1. defect chalcopyrite ZnGa2S4: HSE06+D3 calculated smallest valence-to-conduction band separation at the same k-point 3.69 eV, calculated band gap with SOC 3.65 eV, mass per unit volume 3.92 g/cm^3, energy relative to competing phases -33 meV per atom; vs experiment: density 3.8 g/cm³ (defect chalcopyrite, structure uncertain)